r2SCAN predicts that Au(Ta) in θ-tantalum mononitride (space group P6̄m2) (remark: not checked against measurements) has a V_rel of 3.6 Å^3, a formation energy sensitivity to equibiaxial tensile strain in the (001) plane, ∂E_form/∂ε of -213 meV/% and a strain coefficient of the formation energy for uniaxial stress along [100], tension positive of -76 meV/%.
HSE06 gives the B(Si)–Sn(Si) pair in diamond cubic silicon (lowest formation energy configuration for each q) a relaxation volume in charge state -1 with the Fermi level at the valence band maximum of -6.0 Å^3, a relaxation volume for q = -1, EF at the CBM of -3.2 Å^3, a dE_f/dε_∥ ((001) biaxial strain, tension positive, charge state -1, EF = E_VBM) of 46 meV/%, a strain derivative of the defect formation energy for uniaxial stress along [110] (tensile strain positive), charge state -1, EF at the VBM, minimum over defect orientations of 17 meV/% and a formation energy change per unit tensile strain under [110] uniaxial stress, highest value over orientations, q = -1, EF at the valence band maximum of 27 meV/%.
HSE06 predicts that Mn on Hf's site in HfZrO4 (space group Pc) (an ordered alloy, in its lowest form at each charge) (remark: not checked against measurements) has a relaxation volume in charge state 0 of -3.1 Å^3.
DD-r2SCAN gives the Mg(Hf)–V(O) pair in monoclinic hafnium dioxide (lowest formation energy configuration for each q) (remark: not checked against measurements) a relaxation volume in charge state 0 of -1.4 Å^3, a rate of change of formation energy with (001) in-plane biaxial tensile strain at charge 0 of 25 meV/% and a slope of defect formation energy vs. axial tensile strain, uniaxial stress in the [100] direction, q = 0 of -15 meV/%.
HSE06 gives interstitial H in zinc-blende InP (space group F-43m) (in its lowest form at each charge) a relaxation volume in charge state +1 with the Fermi level at the valence band maximum of 14.3 Å^3, a relaxation volume for q = +1, EF at the CBM of 28.4 Å^3, a dE_f/dε_∥ ((001) biaxial strain, tension positive, charge state +1, EF = E_VBM) of -57 meV/%, a strain derivative of the defect formation energy for uniaxial stress along [110] (tensile strain positive), charge state +1, EF at the VBM, minimum over defect orientations of -39 meV/% and a formation energy change per unit tensile strain under [110] uniaxial stress, highest value over orientations, q = +1, EF at the valence band maximum of -17 meV/%.
r2SCAN gives V(Cu) in trigonal Cu₂Al₃ (space group P3̄m1) a ΔV_rel, 135-site supercell of -5.4 Å^3.
DD-r2SCAN gives the O(C)–O(C) pair in cubic carbon (space group Fd3̄m) (lowest formation energy configuration for each q) (remark: the spin is unsure) a relaxation volume in charge state 0 of 6.0 Å^3, a biaxial strain coefficient of the defect formation energy ((001) plane, tensile positive), lowest value over all orientations, charge state 0 of -449 meV/%, a biaxial strain coefficient of the defect formation energy ((001) plane, tensile positive), highest value over all orientations, charge state 0 of -44 meV/%, a strain derivative of the defect formation energy for uniaxial stress along [110] (tensile strain positive), charge state 0, minimum over defect orientations of -279 meV/% and a maximum ∂E_form/∂ε over orientations, uniaxial tension along [110] with lateral relaxation, charge state 0 of 131 meV/%.
HSE06 predicts that Tiᵢ in germanium-I (in the lowest-lying minimum on its diffusion path) (remark: the same calculation in r2SCAN missed its lab check) has a relaxation volume in charge state +1 with the Fermi level at the valence band maximum of 13.0 Å^3 and a relaxation volume for q = +1, EF at the CBM of 21.2 Å^3.